Calculated properties

RPBE-D3(0) on r2SCAN+rVV10 geometries predicts that one phosphorus atom on free-standing monolayer hexagonal BN with a B monovacancy whose 3 surrounding atoms are replaced by O (at its landing site) has a total spin moment M$_{s}$ of 3 μ_B.

harmonic transition-state theory on RPBE//rev-vdW-DF2 predicts that the reaction MoO2(acac)2* → MoO2(acac)* + acac* on Mo(321) (acac: acetylacetonate) (remark: the barrier may be far too high, as the path may not begin at the reactant's lowest pose; no saddle, as the path falls straight to the products) has a log10 of the forward rate constant in s⁻¹ at 200 °C of 13.0, a log10 of the forward rate constant in s⁻¹ at 300 °C of 13.1, a log10 of the forward rate constant in s⁻¹ at 400 °C of 13.1 and a log10 of the backward rate constant in site⁻¹ s⁻¹ at 300 °C and unit coverages of 1.0.

DD-PBE0 on HSE06 geometries predicts that the $\mathrm{v_{O}}$-$\mathrm{Al_{Hf}}$ complex in ferroelectric orthorhombic HfO$_{2}$ (charge 0, spin 1/2, on the O site with 4 Hf at a mean 2.18 Å, about C1 symmetry, nucleus: Hf with 6 O at 2.03 to 2.22 Å, 3.5 Å from the atom with the most spin) (remark: the electron may be partly the host's own) has a net spin within the atom's Voronoi cell of 0.212 electrons.

B2GP-PLYP-D3(BJ)//ωB97X-D3(BJ) predicts that the gas-phase ion-pair formation e⁻ + La(vinyl)3 → La(vinyl)2⁺ + C2H3⁻ + e⁻ (remark: not checked against measurements) has a thermochemical reaction threshold ΔE(0 K) of 7.56 eV.

PBEsol on r2SCAN geometries predicts that vacancy-assisted gallium migration in hexagonal VN (No. 187) (at a V lattice site with a paired V vacancy, rich limits bounded by the pure elements or by spontaneously forming vacancies, no competing compounds included) (remark: the same calculation in r2SCAN missed its lab check; a structure wasn't relaxed in its final electronic state; diffusion in real samples may be far faster) has a V-rich activation energy for diffusion via equilibrium vacancies of 7.01 eV and a N-rich activation energy for diffusion via equilibrium vacancies of 4.25 eV.

B2GP-PLYP-D3(BJ)//ωB97X-D3(BJ) gives the gas-phase dissociative ionization e⁻ + W(CO)5(NMe3) → W(CO)5 + NMe3⁺ + 2 e⁻ (remark: not checked against measurements) a thermochemical reaction threshold ΔE(0 K) of 9.46 eV.

HSE06 predicts that Cu-on-In substitutional defect near the amorphous HfO$_{2}$/amorphous In$_{3}$GaZn$_{2}$O$_{8}$ heterointerface (0.6 Å into the amorphous In3GaZn2O8 from interface 2, at a site bonded to 6 O, Fermi level at the VBM of amorphous In3GaZn2O8, against fcc Cu and tetragonal In) (remark: one site in one model; not converged with the cell's size; a hybrid's energy for a metal is a doubtful reference; not checked against measurements) has a ΔE$_{f}$, charge state 0 of 3.74 eV.

HSE06-D3(BJ)//r2SCAN+rVV10 predicts that the etch step *YF3 + *O + HF(g) + HF(g) → *YF3-F + *O-H + HF(g) (HF splitting its H-F bond over YF3 and O, with a second HF as the proton's relay) on bixbyite Y$_{2}$O$_{3}$(111) with a fluorinated surface holding 9.3 F per nm² (simulation cell of 1.94 nm²) (remark: one edge is a state of the slab's back; the surface has many forms, and lower ones may exist) has a calculated E$_{g}$ of the thin slab before reaction, surface states included of 4.44 eV, an E$_{HOMO}$ − E$_{vac}$ of the slab before reaction of -6.30 eV, a vacuum-referenced lowest unoccupied eigenvalue of the slab prior to the step of -1.87 eV, a calculated HOMO–LUMO gap of the thin slab after the step (including surface states, any gaseous product removed) of 4.45 eV, a highest occupied energy level of the slab relative to vacuum after the reaction step and removal of any gaseous product of -6.48 eV and a slab LUMO energy vs. vacuum after reaction, with any gas-phase product removed of -2.03 eV.

binary-encounter-Bethe (BEB) theory on G0W0 levels//ωB97X-D3(BJ) gives gaseous Zr(iPr)Cl3 (name: trichloro(isopropyl)zirconium) (remark: not checked against measurements) a total electron ionization cross section at 10 eV of 0.0649 Å², a total electron ionization cross section at 12 eV of 0.373 Å², a total electron ionization cross section at 15 eV of 3.23 Å², a total electron ionization cross section at 20 eV of 8.96 Å², a total electron ionization cross section at 30 eV of 16.6 Å² and a total electron ionization cross section at 50 eV of 22.4 Å².

r2SCAN+rVV10//rev-vdW-DF2 predicts that the sublimation 1/4 Zn4(C7H14NO2)4(Me)4(s) → ZnC8H17NO2(g) (C7H14NO2 has SMILES CC(C)N(C(=O)[O-])C(C)C) (P41 molecular crystal, primitive cell of 4 formula units) (remark: the same calculation in rev-vdW-DF2 missed its lab check on differences between like compounds) has a static sublimation energy without vibrational contributions of 148.3 kJ mol⁻¹ and a latent heat of sublimation at 298 K, estimated by subtracting 2RT from the static energy of 143.3 kJ mol⁻¹.

harmonic transition-state theory on r2SCAN+rVV10//rev-vdW-DF2 predicts that the reaction N2H4* → 2 NH2* on Rh(211) precovered with 1.7 (MeCp) per nm² (in-plane cell area 1.78 nm²) (remark: the same calculation in rev-vdW-DF2 missed its lab check on clean surfaces' barriers; the layer has a lower arrangement that the search missed; the slab's lower magnetic state isn't used) has a log10 of the forward rate constant in s⁻¹ at 200 °C of 8.5, a log10 of the forward rate constant in s⁻¹ at 300 °C of 9.3, a log10 of the forward rate constant in s⁻¹ at 400 °C of 9.9 and a log10 of the backward rate constant in site⁻¹ s⁻¹ at 300 °C and unit coverages of -12.5.

PBEsol predicts that a (111) superlattice of perovskite SrTiO3 and BaZrO3 (1 and 1 cation planes in turn, stress-free) (remark: not checked against measurements) has a ΔE$_{f}$ w.r.t. 0.5 SrTiO$_{3}$ + 0.5 BaZrO$_{3}$ (both perovskite) of 124.7 meV per formula unit.